Simulation summary

* Zn2I3Cl3 (C2): r²SCANh computed minimum direct band gap 2.88 eV, computed SOC-corrected band gap 2.61 eV, ρ 3.70 g/cc, E_hull (compound itself excluded from the hull) 5 meV per atom
* triclinic TiTa₂O₄N₂ (10-2) (P-1): r²SCAN γ_surf 1.40 J/m²
* Er4Al (I4/mmm): r²SCAN (remark: 4f moments left out) magnetic moment per atom 0.00 Bohr magnetons per atom
* Pd4CuH2 (Immm): r²SCAN ρ 10.57 g/cc, E_hull (compound itself excluded from the hull) 43 meV per atom, E_coh per atom 3.63 eV/atom, electronic DOS g(EF) 0.31 per eV per atom
* rhombohedral V₃Mo₇Se₁₈ (R-3m): r²SCAN (remark: the magnetic order is undecided) magnetic moment per atom 0.11 Bohr magnetons per atom
* orthorhombic CsKTiMoN₄ (010) (Pca2₁): r²SCAN γ_surf 1.09 J/m²
* monoclinic Ga₃N₂O₂F₁₁ (P2₁/c): r²SCAN+rVV10 computed bandgap energy 3.77 eV
* rhombohedral Cu(CO)(BF₄) (R3m): r²SCAN ρ 2.18 g/cc, E_hull (compound itself excluded from the hull) 59 meV per atom, E_coh per atom 5.06 eV/atom
* tetragonal HgIn₂SiAs₄ (I-42m), temperature: 300, grain: 50: Boltzmann equation in PET-MAD, on a structure that the potential relaxed and DFT didn't mean phonon thermal conductivity κph at 300 K from the Peierls-Boltzmann equation with a learned interatomic potential 5.82 W m⁻¹ K⁻¹, lattice thermal conductivity along the most conductive direction at 300 K from the Boltzmann transport equation with a machine-learned potential 6.08 W m⁻¹ K⁻¹, min. principal κL (300 K, BTE, MLIP) 5.30 W m⁻¹ K⁻¹, lattice thermal conductivity anisotropy ratio κ_max/κ_min at 300 K (BTE, machine-learned potential) 1.15, orientation-averaged phonon thermal conductivity at 300 K excluding phonon-isotope scattering (BTE with MLIP force constants) 5.84 W m⁻¹ K⁻¹, average phonon linewidth-to-frequency ratio at 300 K from the Boltzmann transport equation with a machine-learned interatomic potential 1.26 %
* KSc4SbS4 (P63/mmc): r²SCAN G 46 GPa, elastic modulus 113 GPa
* hexagonal scandium orthoaluminate (20-21) (P6₃/mmc): r²SCAN γ_surf 1.56 J/m²
* orthorhombic nickel sulphate (Cmcm), temperature: 300: Boltzmann equation in PET-OMat, on a structure that the potential relaxed and DFT didn't ratio of coherences' conductivity κC to total lattice thermal conductivity at 300 K (Boltzmann equation, machine-learned force field) 3.11 %, four-phonon scattering fraction for heat-carrying phonons at 300 K (BTE, MLIP) 8.4 %, phonon MFP at 50% of cumulative κL at 300 K from the Boltzmann transport equation with an MLIP 20.8 nm, lattice thermal conductivity κa at 300 K (Boltzmann transport, ML potential) 9.12 W m⁻¹ K⁻¹, κL along b at 300 K (BTE, MLIP) 7.30 W m⁻¹ K⁻¹, κL along c at 300 K (MLIP-BTE) 6.04 W m⁻¹ K⁻¹
* monoclinic BiSn₄PTe₄ (C2/m): r²SCAN volume per atom 30.6 Å^3/atom
* tetragonal CsTl₄Al₅HfGe₄O₂₀ (P-4): HSE06 E_f -2.22 eV/atom
* cubic ScMgRhSn (F-43m): r²SCAN bulk modulus K 113 GPa
* Ti2Ta6O11 (P-3m1): r²SCAN+U magnetic moment per atom 0.00 Bohr magnetons per atom
* trigonal PbDyBi₃Si₃O₁₃ (P3), temperature: 300: r²SCAN lattice thermal conductivity κL in the c direction at 300 K from the phonon BTE with the r2SCAN functional 0.71 W m⁻¹ K⁻¹
* NiAs-type platinum monobismuthide: r²SCAN+rVV10 spin polarization of the current (negative for minority spin) 0.00 %, Fermi velocity (RMS average) 10.29 10⁵ m/s, lowest plasma frequency ωp along any direction 6.61 eV, ρ0λ 9.8 10⁻¹⁶ Ω m², ρ0λ along the optimal transport axis 8.9 10⁻¹⁶ Ω m², resistivity × electron MFP, worst axis 12.3 10⁻¹⁶ Ω m²
* monoclinic K₃MoO₄ (P2₁/m): r²SCAN+U volume per atom 19.9 Å^3/atom
* orthorhombic BaCuScS₃ (Cmcm): r²SCAN lattice thermal conductivity κa at 300 K from r2SCAN BTE calculations 4.31 W m⁻¹ K⁻¹, BTE-calculated b-direction phonon thermal conductivity κph at 300 K in r2SCAN 2.37 W m⁻¹ K⁻¹, lattice thermal conductivity κL in the c direction at 300 K from the phonon BTE with the r2SCAN functional 2.76 W m⁻¹ K⁻¹, cutoff MFP giving half of the total lattice thermal conductivity at 300 K by the BTE with the r2SCAN meta-GGA 16.8 nm, average LTC at 300 K excluding isotope scattering, from r2SCAN Boltzmann transport calculations 3.17 W m⁻¹ K⁻¹, four-phonon scattering rate of heat-carrying phonons normalized to their total rate at 300 K (Boltzmann equation, r2SCAN functional) 8.6 %
* orthorhombic Cs₂BiSb (P2₁2₁2₁), temperature: 300: Boltzmann equation in PET-MAD, on a structure that the potential relaxed and DFT didn't mean phonon thermal conductivity κph at 300 K from the Peierls-Boltzmann equation with a learned interatomic potential 0.20 W m⁻¹ K⁻¹, lattice thermal conductivity along the most conductive direction at 300 K from the Boltzmann transport equation with a machine-learned potential 0.29 W m⁻¹ K⁻¹, min. principal κL (300 K, BTE, MLIP) 0.15 W m⁻¹ K⁻¹, lattice thermal conductivity anisotropy ratio κ_max/κ_min at 300 K (BTE, machine-learned potential) 1.98, orientation-averaged phonon thermal conductivity at 300 K excluding phonon-isotope scattering (BTE with MLIP force constants) 0.20 W m⁻¹ K⁻¹, average phonon linewidth-to-frequency ratio at 300 K from the Boltzmann transport equation with a machine-learned interatomic potential 5.53 %
* CuPN2 (I-42d): HSE06 computed bandgap energy 3.27 eV
* trigonal thallous selenite (P-3m1): a fit to the RPA's screening (on r²SCAN's bands) range-separation parameter μ 1.22 Å⁻¹
* chalcopyrite LiGaTe2 (I-42d), carriers: holes, per-atom: 0.1: r²SCAN r2SCAN Tc for p-type doping of 0.1 holes per atom 2.4 K, superconducting Tc from an anisotropic r2SCAN calculation at a hole concentration of 0.1 per atom 2.5 K, λ (r2SCAN, 0.1 holes/atom) 0.81, logarithmic average phonon frequency ω_log at 0.1 holes per atom in r2SCAN 5.1 meV
* orthorhombic Cs₂Te₃ (Cmc2₁), temperature: 300: HSE06 κL along c at 300 K (HSE06, phonon BTE) 0.24 W m⁻¹ K⁻¹
* rhombohedral ZnGa₁₂O₁₉ (R-3): r²SCAN G 81 GPa, elastic modulus 213 GPa
* tetragonal GeNb₂N₄ (P4₁2₁2): r²SCAN E_f -0.79 eV/atom
* orthorhombic ZnSb₂ (201) (Pna2₁): r²SCAN+rVV10 γ_surf 0.58 J/m²
* stibiocolumbite (NbSbO₄): HSE06 computed bandgap energy 3.68 eV [expt.: band gap 3.12 eV (powder)]
* hexagonal ScWC₂ (P6₃/mmc): r²SCAN, from the Fermi surface directionally averaged Drude plasma energy 4.22 eV
* HfTi2TaN4 (Cmcm): r²SCAN G 175 GPa, elastic modulus 439 GPa
* orthorhombic palladium phosphide sulfide (Pbcn): a photodiode's simulation (drift-diffusion, with HSE06's gap and AMSET on r²SCAN's bands) photodiode 3 dB bandwidth 3.64 GHz, efficiency-bandwidth product 0.62 GHz, photocurrent density at saturation 899.7 A/cm², quantum efficiency under 630 nm illumination 17 %